Calculated properties

Calculations on a F–H defect pair (F_O–H_i) in quartz (SiO2) (P3221, #154) (charge -1, spin 1/2, about C1 symmetry, nucleus: Si with 3 O at 1.64 to 1.66 Å, 1 H at 1.82 Å and 1 Si at 2.58 Å, with the most spin) with r2SCAN on HSE06 geometries (remark: this charge is never the stable one; the isotropic part lacks core polarization) yield an isotropic hyperfine interaction with the ²⁹Si nucleus of -777 MHz and a ²⁹Si anisotropic HFCC A_aniso (A∥ = A_iso + 2A_aniso) of -38.0 MHz. Calculations on Cl on C's site next to a vacancy of Si in 4H-SiC (P63mc) (4H polytype, charge +2, spin 3/2, on the hexagonal site of Si and the quasi-cubic site of C, about Cs symmetry, nucleus: Si with 4 C at 1.84 to 1.89 Å, 1.84 Å from the atom with the most spin, mean of 4 alike) with HSE (remark: a state with opposed spins is lower; the ground state is unsure; the isotropic part lacks core polarization) yield an isotropic hyperfine interaction with the ²⁹Si nucleus of 11.0 MHz and a ²⁹Si anisotropic HFCC A_aniso (A∥ = A_iso + 2A_aniso) of 0.23 MHz. With HSE, we obtain for Re in an interstitial position in diamond cubic Si (Fd-3m, #227) (charge 0, spin 1/2, about D2 symmetry, nucleus: Si with 4 Si at 2.35 to 2.36 Å, 5.95 Å from the atom with the most spin, mean of 4 alike) (remark: sensitive to the k-mesh; the isotropic part lacks core polarization) an isotropic hyperfine interaction with the ²⁹Si nucleus of -14.3 MHz and a ²⁹Si anisotropic HFCC A_aniso (A∥ = A_iso + 2A_aniso) of -0.79 MHz. Calculations on a P–O defect pair (P_Si–O_i) in beta-Si3N4 (charge 0, spin 1/2, about Cs symmetry, nucleus: Si with 4 N at 1.73 to 1.75 Å, 3.34 Å from the atom with the most spin, mean of 2 alike) with PBEsol on HSE06 geometries (remark: the isotropic part lacks core polarization) yield an isotropic hyperfine interaction with the ²⁹Si nucleus of 2.98 MHz and a ²⁹Si anisotropic HFCC A_aniso (A∥ = A_iso + 2A_aniso) of -0.48 MHz. Calculations on a F–vacancy defect pair (F_O–V_N) in Si2N2O (Cmc21, #36) (charge -1, spin 1/2, about C1 symmetry, nucleus: Si with 1 O at 1.66 Å, 2 N at 1.78 to 1.81 Å and 1 Si at 2.52 Å, 3.01 Å from the atom with the most spin) with DD-PBE0 on HSE06 geometries (remark: the isotropic part lacks core polarization) yield an isotropic hyperfine interaction with the ²⁹Si nucleus of 35.3 MHz and a ²⁹Si anisotropic HFCC A_aniso (A∥ = A_iso + 2A_aniso) of -9.50 MHz. With DD-PBE0 on HSE06 geometries, we obtain for the Ge vacancy in zinc-blende SiGe (an ordered alloy, charge -3, spin 1/2, about C2v symmetry, nucleus: Si with 4 Ge at 2.41 to 2.46 Å, 4.39 Å from the atom with the most spin, mean of 2 alike) (remark: a lower, rearranged state exists; the state is in doubt; the isotropic part lacks core polarization) an isotropic hyperfine interaction with the ²⁹Si nucleus of -35.8 MHz and a ²⁹Si anisotropic HFCC A_aniso (A∥ = A_iso + 2A_aniso) of -4.86 MHz.